[rVV10] C6H14O5 (C2), at 6 GPa (remark: without LO-TO splitting): highest-frequency Γ mode without LO–TO splitting = 3177 cm-1
[N12] ZrAgGa (P-62m): mean density of states in a window of roughly ±0.2 eV centred on EF = 0.398 states/eV per atom
[GW (G₀W₀@PBEsol)] ZnIr2Ge (Fm-3m) (remark: doubtful): mean magnitude of the group velocity on the Fermi surface = 3.726 10⁵ m/s
[r2SCAN meta-GGA] Sn3SeTe2 (C2/c), -1.6% biaxial strain in the (001) plane: average volume per atom = 30.2 Å^3/atom
[PET-OMAD-S (machine-learned potential)] Na2BeGeSb2 (P3m1): bulk modulus B = 32 GPa
[PET-OMAD-S (machine-learned potential)] Ga7Ge5 (Cm) (remark: doubtful): lowest q = 0 optical phonon frequency ν_opt (minus sign if imaginary) = 24.79 cm-1
[MACE-MPA-0 (machine-learned potential)] Lu2ZnSi2 (Immm): modulus of rigidity (Hill average) = 56.58 GPa, Young's modulus (Voigt–Reuss–Hill average) = 138.6 GPa, Poisson's ratio (Hill) = 0.224, speed of sound (longitudinal, polycrystalline) = 4.394 km s⁻¹, polycrystalline shear wave velocity = 2.620 km s⁻¹, Debye temperature from elastic constants = 323.6 K
[r2SCAN meta-GGA] TaWMo3 (Cm), -3.6% biaxial strain in the (001) plane: average volume per atom = 15.7 Å^3/atom
[SevenNet-l3i5 (machine-learned potential)] Ba2AlO4 (I4/mmm): average volume per atom = 15.3 Å^3/atom
[r2SCAN meta-GGA] BaPbAu2As2 (P-3m1), on the lattice of BaCaAu2As2: average nearest-neighbor distance ⟨dNN⟩ = 2.830 angstrom, average nearest-neighbor distance at the 12-coordinate Pb site = 3.273 angstrom
[HSE06 hybrid DFT] Zn2In2GaGe (P1): calculated electronic band gap = 0.00 eV
[PBEsol+SOC] NpCuAsO (P4/nmm): net spin moment = 0.68 Bohr magnetons per atom
[PBEsol+DMFT] PtCo3Al (Imm2), on the lattice of PtCu3Al: largest long-lived d-shell local moment in the paramagnetic state = 1.117 μ_B, maximum short-time (τ = 0) d-shell moment = 1.728 μ_B, mass enhancement m*/m = 2.735
[r2SCAN meta-GGA] Sn4SSe2Te (P2/m), at 1.5 GPa: average volume per atom = 27.0 Å^3/atom
[DFT (PBEsol)] MgNiSn2O6 (R3): largest local spin magnetic moment μ_spin = 1.570 μ_B
[GAM] Ti4TaCrGe4 (P3m1) (remark: doubtful: it includes the strain energy of another functional's geometry): E_f = 0.50 eV/atom
[DFT (PBEsol)] Ca2LaYAl4Si4 (C2/m): mean density of states in a window of roughly ±0.4 eV centred on EF = 0.420 states/eV per atom
[HSE06 hybrid DFT] P4Se3 (R-3m): mean density of states in a window of roughly ±0.2 eV centred on EF = 0.039 states/eV per atom
[mBJ] NaBiPb2O6 (P4mm): CBM effective mass = 0.35 m₀
[r2SCAN meta-GGA] Nb3Mn5Co3Zn (P3m1) (remark: doubtful): mean density of states in a window of roughly ±0.4 eV centred on EF = 0.978 states/eV per atom, degree of spin polarisation around EF = -13.43 %, largest local spin magnetic moment μ_spin = 2.423 μ_B
[MACE-MPA-0 (machine-learned potential)] Ir4Rh5Ni (P4/mmm), -0.5% uniaxial strain along [001]: strain energy per atom = 0.344 meV per atom, uniaxial stress σ (positive in tension) = -1.587 GPa
[DFT (PBEsol)] Ta3CP (Cmcm): average volume per atom = 13.7 Å^3/atom
[TASK] Cs2PdHgBr6 (I4/mmm): strong-absorption edge at α = 10 × 10⁴ cm⁻¹ = 2.738 eV, optical reflectance for 589 nm light = 12.97 %, refractive index at 589 nm = 2.015, Im(ñ) at 589 nm = 0.414, refractive index at 193 nm = 1.796, Im(ñ) at 193 nm = 0.387
[HSE06 hybrid DFT] WO3 (R-3c): calculated electronic band gap = 2.13 eV [measured: WO3 (P21/c): band gap 2.6 eV]
[PBE0-1/3] CdAl4P4Te (R3m), on the lattice of CdAl4P4Se: calculated electronic band gap = 1.91 eV
[r2SCAN meta-GGA] EuNi2In2 (C2/m): lowest q = 0 optical phonon frequency ν_opt (minus sign if imaginary) = 78.05 cm-1
[DFT-LDA] CrPt4Ni3 (I4/mmm), -2.4% uniaxial strain along [001]: calculated electronic band gap = 0.00 eV
[MS1] C6H2F4O2 (P21/c), +3% biaxial strain in the (010) plane, other dimensions held (remark: doubtful): direction-averaged hole mass mh (harmonic mean) = 8.044 m₀
[r2SCAN meta-GGA] Cd6TiO8 (Fm-3m), at 2 GPa: direction-averaged hole mass mh (harmonic mean) = 0.872 m₀
[PET-OMat-S (machine-learned potential)] Na2LiCoH6 (Fm-3m): bulk modulus B = 40 GPa
[DFT (PBEsol)] Ti5Rh3 (Im-3m): bulk modulus B = 186 GPa
[SevenNet-0+D3(BJ) (machine-learned potential)] Sr2LaO3F (P4/nmm): lowest q = 0 optical phonon frequency ν_opt (minus sign if imaginary) = -160.1 cm-1